| formula | space group | system | method | remark | ω_max(Γ) [cm-1] |
|---|---|---|---|---|---|
| MnCuGa | No. 194 | under biaxial strain of +1.6% in the (11-20) plane | SevenNet-l3i5 (machine-learned potential) | without LO-TO splitting | 233 |